{"compound": "beta-Si3N4", "space_group": "P63/m", "system": "interstitial Au, charge 0, spin 1/2, about C3h symmetry, nucleus: Au with 9 N at 2.54 to 2.88 Å and 3 Si at 2.70 Å, part of the defect and with the most spin", "method": "HSE06", "N↑ − N↓ in the atom's Voronoi cell [electrons]": 0.445, "s-projected spin magnetization within the atom's PAW sphere [electrons]": 0.379, "net p-electron spin within the atom's projector augmented-wave sphere [electrons]": 0.002, "d-orbital spin population in the atom's PAW sphere [electrons]": -0.003}
{"compound": "zircon-type hafnium orthosilicate", "system": "vacant hafnium site, charge +2, spin 1, about C2 symmetry, nucleus: Si with 4 O at 1.62 to 1.63 Å, 3.38 Å from the atom with the most spin", "method": "HSE06", "remark": "the state is in doubt", "N↑ − N↓ in the atom's Voronoi cell [electrons]": -0.001, "net p-electron spin within the atom's projector augmented-wave sphere [electrons]": -0.001, "d-orbital spin population in the atom's PAW sphere [electrons]": 0.001}